Task: estimate the RPBE//rev-vdW-DF2 result for HCO_ads → CH_ads + O_ads on aluminum-terminated Al3Ti(110) (remark: not checked against measurements).
Answer: ΔEr (each adsorbed species calculated separately) -1.79 eV

Task: estimate the r2SCAN+rVV10 result for the reaction Mo(CO)6 → Mo(CO)5* + CO* on clean Mo(110) (lateral cell area: 1.12 nm²) (remark: not checked against measurements).
Answer: E(adsorbed products) − E(separated reactants), with the surface annealed -5.92 eV

Q: What does r2SCAN+rVV10//rev-vdW-DF2 give for *CHOH → *COH + *H over Ni(111) (remark: not checked against measurements)?
A: The ΔEr (each adsorbed species calculated separately) is -0.68 eV.

Q: What does optB88-vdW//rev-vdW-DF2 give for the reaction Si3H8* + I* → SiH3SiH2SiH2* + HI* on Si-terminated ZrSi2(021) (axes c < a < b) (remark: not checked against measurements; a pose with a barely broken bond is lower)?
A: The ΔEr (each adsorbed species calculated separately) is 0.60 eV.

Task: estimate the rev-vdW-DF2 on r2SCAN+rVV10 geometries result for the reaction Si-CH3 + H2O → Si-OH + CH4 of one molecule with one Si-CH3 bond in amorphous SiC:H with a hydrogen content of 42 at.% (simulation cell Si40C44H60) (at one 1.89 Å bond picked for a low product, with the attacked Si bonded to 3 C and 1 Si, and the leaving C to 3 H and 1 Si at angles of 107°, 107° and 119° to the bond) (remark: the same calculation in r2SCAN+rVV10 missed its lab check on reaction energies; the glass is a bond-switching model).
Answer: ΔE_rxn (vs. free molecule + empty glass, by-product removed to the gas phase, negative = favourable) -1.26 eV

Task: estimate the HSE06-D3(BJ)//r2SCAN+rVV10 result for the etch step *Ga + *OH + HBr(g) → *Ga-Br + H2O(g) (HBr turning OH into H2O) on GaAs(110), with one OH on each top Ga and one H on each top As (1.35 nm² cell) (remark: not checked against measurements; the surface is metastable, as it has a lower form).
Answer: ΔE_rxn (separated reactants → separated products) -1.13 eV, final-state energy before desorption, relative to the separated reactants -1.63 eV and desorption energy (E_des) of the gas-phase product 0.50 eV

Q: What does optB88-vdW//rev-vdW-DF2 give for the reaction Ta(CH3OH)(CH3O)N* → Ta(CH3O)N* + CH3OH* on N-terminated ε-TaN(10-11) (remark: this method puts whole depositions too far uphill)?
A: The ΔEr (each adsorbed species calculated separately) is -0.02 eV.

Q: What does rev-vdW-DF2//r2SCAN+rVV10 give for the reaction HfCp(NMe2)3 → C11H22HfN3* + H* (by C-H scission; HfCp(NMe2)3 = (cyclopentadienyl)tris(dimethylamido)hafnium) at a full inhibitor layer of trimethylamine (bound by NMe3 → C3H8N* + ½ H2; 3.2 per nm²) on bare Ru(0001) (1.57 nm² cell) (remark: not checked against measurements; the inhibitors move aside, over an unknown barrier)?
A: The energy of the adsorbed products relative to the separated reactants is 0.38 eV.

Task: estimate the r2SCAN+rVV10 result for the reaction O-H* + SnCl4 → O-SnCl3* + HCl on a-Al2O3 (7.2 OH/nm²) (lateral cell area: 1.11 nm²) (remark: not checked against measurements; one patch of a glass that a learned potential made; other bonds change too; the slab has a lower form).
Answer: ΔE_rxn (separated reactants → separated products) -0.41 eV

Q: What does HSE06-D3(BJ)//r2SCAN+rVV10 give for the etch step (*Si)2(*SiCl)SiCl → the surface without it + SiCl2(g) (SiCl2 leaving, with its neighbour's Cl) on Si(100)-(2×1):Cl with one Cl on each dimer atom (lateral cell area of 1.18 nm²) (remark: not checked against measurements; for the first to leave a perfect terrace)?
A: The reaction energy to the adsorbed products, before desorption is 4.98 eV.

Task: estimate the optB88-vdW//rev-vdW-DF2 result for CH2CC_ads → CHCC_ads + H_ads on silicon-terminated NbSi2(10-12) (remark: not checked against measurements; the surface itself rearranges).
Answer: ΔEr (each adsorbed species calculated separately) -0.20 eV

Q: What does HSE06-D3(BJ)//r2SCAN+rVV10 give for the reaction O-SiH(NMe2)2* + H2O → O-SiH(NMe2)(OH)* + HNMe2 (co-reactant's ligand exchange; following O-H* + SiH(NMe2)3 → O-SiH(NMe2)2* + HNMe2; the grafted Si is bonded to one O of the surface) on α-cristobalite SiO2(101) with 4.9 single Si-OH groups per nm² (1.63 nm² slab cell) (remark: not checked against measurements; other bonds change too; the by-product is still bonded)?
A: The product-complex energy relative to the separated reactants (products adsorbed, not yet desorbed) is -0.24 eV and the E_des of the gaseous product is -0.15 eV.

Q: What does RPBE//r2SCAN+rVV10 give for the reaction AsH3(g) → AsH2* + H* (dissociative adsorption; AsH2 goes to the Ga atom and H to the Si atom) at the two atoms of one dimer (bare Si and bare Ga) on 2×1-reconstructed clean Si(001) (2.36 nm² slab cell) (remark: not checked against measurements)?
A: The overall reaction energy, from the separated reactants to the product is -1.22 eV.

Q: What does rev-vdW-DF2//r2SCAN+rVV10 give for the reaction Hf(NMe2)4 → HfC8H24N4(H)* (in which the surface's O-H bond parts, with what it took from the surface in brackets; Hf(NMe2)4 = tetrakis(dimethylamido)hafnium) at a full inhibitor layer of methanethiol (bound by MeSH + OH* → CH3S* + H2O; 3.3 per nm²), less one molecule per cell, on a-HfO2 (6.7 OH/nm²) (lateral cell area: 1.19 nm²) (remark: not checked against measurements; one patch of a glass that a learned potential made)?
A: The energy of the adsorbed products relative to the separated reactants is -1.70 eV.

Task: estimate the optB88-vdW//rev-vdW-DF2 result for the reaction CHC* → CH* + C* on Si-terminated HfSi(210) (axes b < c < a) (remark: not checked against measurements; the surface itself rearranges).
Answer: ΔEr (each adsorbed species calculated separately) 0.37 eV

Task: estimate the RPBE//rev-vdW-DF2 result for the reaction MoF5* + SiH3* → MoF4* + SiH3F* on Si-terminated hexagonal MoSi2(10-11) (remark: this method puts whole depositions too far uphill; the surface itself rearranges).
Answer: ΔEr (each adsorbed species calculated separately) -0.20 eV

Task: estimate the rev-vdW-DF2 result for the splitting of surface-bound Si2H6 into surface-bound SiH3SiH2 and H on the Ni/Si-terminated (111) face of NiSi already carrying 2.6 adsorbed silicon atoms per square nanometer (simulation cell of 1.16 nm² in the surface plane) (remark: not checked against measurements).
Answer: ΔEr (each adsorbed species calculated separately) -0.78 eV

Task: estimate the RPBE//r2SCAN+rVV10 result for the reaction Cl* + H* → HCl(g) (recombinative desorption) at neighbouring atoms of two dimers in one row (Ge-Cl and Ge-H) on otherwise hydrogen-covered Ge0.875Sn0.125(001)-(2×1) surface, epitaxially strained to the Ge lattice parameter (−1.9%) (2.56 nm² slab cell) (remark: not checked against measurements; one random arrangement of the alloy).
Answer: reaction energy including product desorption 1.42 eV, reaction energy to the adsorbed products, before desorption 1.72 eV and E_des of the gaseous product -0.30 eV

Task: estimate the rev-vdW-DF2 result for the elementary step RhCl(CO)* → RhCl* + CO* on RhAl(110) with mixed Al/Rh termination (remark: this method puts whole depositions too far uphill).
Answer: ΔEr (each adsorbed species calculated separately) 0.57 eV

Q: What does optB88-vdW//rev-vdW-DF2 give for dissociation of adsorbed Ti(C2H5)I3 into adsorbed Ti(C2H4)I3 and an adsorbed H atom on Al-terminated γ-TiAl(110) (remark: this method puts whole depositions too far uphill)?
A: The ΔEr (each adsorbed species calculated separately) is 0.06 eV.

Task: estimate the RPBE//r2SCAN+rVV10 result for the etch step (*N)3SiF + H2O(g) → (*N)2SiF(OH) + *NH (H2O breaking the Si-N back bond) on amorphous Si3N4 with surface concentrations [F] = 4.3 nm⁻² and [NH] = 4.3 nm⁻² (attack on the 1.80 Å bond of the Si with pre-reaction bonds to F (1.58 Å) and N (1.73, 1.77, 1.80 Å), in a cell of 1.16 nm²) (remark: not checked against measurements; its edge-sharing tetrahedra may be unusually reactive; one patch of a glass that a learned potential made; one site of one small amorphous model; the surface is metastable, as it has a lower form).
Answer: energy of the product state with respect to the non-interacting reactants -1.14 eV

Q: What does RPBE//rev-vdW-DF2 give for the CCHCHC(C)O* fragmentation step giving CHCHC* + CCO* on an Rh(211) slab (remark: not checked against measurements)?
A: The ΔEr (each adsorbed species calculated separately) is -0.29 eV.

Q: What does r2SCAN+rVV10 give for the reaction EtOH → OEt* + H* (by O-H scission; EtOH = ethanol) on amorphous Ta2O5 with 4.7 OH per nm² (1.27 nm² cell) (remark: not checked against measurements; one patch of a glass that a learned potential made; the slab has a lower form)?
A: The energy of the adsorbed products relative to the separated reactants is -1.06 eV.

Q: What does rev-vdW-DF2 give for Al(CH3)2* + WF6* → Al(CH3)2F* + WF5* on W(110) (remark: this method puts whole depositions too far uphill; an adsorbed state has a lower form, perhaps behind a barrier; a bond is so stretched that an adsorbate may be little more than its pieces)?
A: The ΔEr (each adsorbed species calculated separately) is -2.58 eV.